Formula & System & Functional & Remark & Result \\
\hline
MgCp2 adsorbed on bare monoclinic HfO2(-111) & coverage 0.76 × 10¹⁴ cm⁻², molecular state & r²SCAN+rVV10 & not checked against measurements; partly dissociated, with a bond stretched by over 18% & adsorption energy, negative when adsorption is favourable -2.56 eV \\
acetylacetone (enol) adsorbed on amorphous Si3N4 with 4.3 F and 4.3 NH per nm² & coverage 0.86 per nm², intact & HSE06-D3//r²SCAN+rVV10 & not checked against measurements; one small patch, and a learned potential made the glass; the surface is metastable, as it has a lower form & adsorption energy, negative when adsorption is favourable -0.85 eV \\
HCl adsorbate on Si-terminated CoSi$_{2}$(111) bearing 9.9 Cl atoms nm⁻² & slab area 1.12 × 10⁻¹⁴ cm² per cell & optB88-vdW//rev-vdW-DF2 & the same calculation in rev-vdW-DF2 missed its lab check on clean surfaces; the surface itself rearranges; the layer rearranges into a lower form than its reference; the layer has a lower arrangement that the search missed; may include a further rebuilding of the surface & surface binding energy of the adsorbate, E$_{b}$ (negative if bound) -0.29 eV; change in E$_{ads}$ with respect to the pristine surface (positive = less strongly bound) -0.03 eV \\
SiH2(NHtBu)2 adsorbed on α-cristobalite SiO2(101) with 4.9 F per nm² & coverage 0.61 × 10¹⁴ cm⁻², molecular state & r²SCAN+rVV10 & not checked against measurements & adsorption energy, negative when adsorption is favourable -0.61 eV \\
CH$_{3}$ on Ru(10$\bar{1}$5) in the presence of preadsorbed Cp (1.8 × 10¹⁴ cm⁻²) & slab area 1.69 × 10⁻¹⁴ cm² per cell & r²SCAN+rVV10//rev-vdW-DF2 & the same calculation in rev-vdW-DF2 missed its lab check on clean surfaces & surface binding energy of the adsorbate, E$_{b}$ (negative if bound) -2.62 eV \\
1,5-cyclooctadiene on the (100) face of Ir & cod: 1,5-cyclooctadiene & rev-vdW-DF2 & this method missed its lab check & surface binding energy of the adsorbate, E$_{b}$ (negative if bound) -2.84 eV; E$_{form}$ using CH$_{4}$ gas and H$_{2}$ gas as references 5.35 eV \\
H$_{2}$O on Mo(321) in the presence of preadsorbed Cp (2.4 × 10¹⁴ cm⁻²) & slab area 1.67 × 10⁻¹⁴ cm² per cell & RPBE//rev-vdW-DF2 & the same calculation in rev-vdW-DF2 missed its lab check on clean surfaces; the layer has a lower arrangement that the search missed & surface binding energy of the adsorbate, E$_{b}$ (negative if bound) -0.01 eV \\
WCl$_{5}$/Si(110):H, with each top-layer Si bonded to a single H & coverage 0.80 × 10¹⁴ cm⁻², molecular state & rev-vdW-DF2//r²SCAN+rVV10 & not checked against measurements & adsorption energy, negative when adsorption is favourable -0.42 eV \\